amorphous InGaZnO4 generated with a cooling rate of 3 K/ps, In atom (bonded to 6 O; 3.62 Å from the defect) at interstitial H (charge -1; as H on metal; nearest metals Ga at 1.7 Å, Zn at 1.8 Å, Ga at 2.5 Å, In at 2.9 Å and In at 3.2 Å) by LAK on r2SCAN geometries (remark: such values missed their lab check, which had only other elements; a learned potential made the glass; usually not the lowest form at this charge) → QCC C_Q for In-115 -228 MHz
α-cristobalite SiO2(101) with 4.9 single silanols per nm², surface O atom (bonded to H and Si, and to Al of the adsorbate; donating an H bond to O; level with the adsorbate-free surface's top heavy atom) beside intact adsorbed Al(OMe)3, coverage 0.61 per nm² by r2SCAN on r2SCAN+rVV10 geometries → O Bader charge (ground state) -1.54 e, Bader atomic charge q(O) in the core-hole final state, hole charge counted -0.95 e
monoclinic HfO2 (P21/c), P on Hf's site, net spin 0 μB at charge +1 and 1 μB at charge 0, in a metastable form at charge 0 by DD-r2SCAN (remark: one charge is never the lowest (negative U); the host also self-traps holes; such values missed their lab check) → vertical transition energy for radiative hole capture, initial charge state 0 4.27 eV